optB88-vdW predicts that tetragonal CsO₂ has a m_spin(O) of 0.33 μB.